formula & space group & system & theory & remark & top optical phonon [cm-1] \\
\hline
cubic Ir2ZnGe & Fm-3m, No. 225 & - & PBEsol & without LO-TO splitting & 216 \\
Sr2MnPbTe4 & P2/m & - & PET-OMat-S (machine-learned potential) & without LO-TO splitting & 139 \\
monoclinic ordered In0.5Ga0.5SeI & Cm, No. 8 & under biaxial strain of +0.75% in the (010) plane & rVV10 & without LO-TO splitting & 239 \\
BaMgSe2 & P63/mmc & - & HSE06 & without LO-TO splitting & 279 \\
Sc3ZrCu2 & P4/mmm & +1.2% biaxial strain in the (001) plane & PBEsol & without LO-TO splitting & 223 \\
L12 TaRh3 & - & under uniaxial strain of -1.2% in the [110] direction & PET-OMAD-S (machine-learned potential) & without LO-TO splitting & 236 \\
MgAu2GeS2Se2 & C2 & - & PBEsol & without LO-TO splitting & 373 \\
tetragonal HfRhAu2 & P4/mmm, No. 123 & - & r²SCAN & without LO-TO splitting & 176 \\
tetragonal ordered Mg0.5Hg0.25Zn0.25Se & I-42m, No. 121 & - & r²SCAN & without LO-TO splitting & 287 \\
cubic Ti2MoCu & Fm-3m, No. 225 & - & LDA & without LO-TO splitting & 259 \\
InAl3PSb3 & R3m & -3% uniaxial strain along [11-20] & r²SCAN & without LO-TO splitting & 425 \\
orthorhombic MnFe2Si3 & Cmmm, No. 65 & lattice parameters set to MnFe2Ge3 values & PBEsol & without LO-TO splitting & 380 \\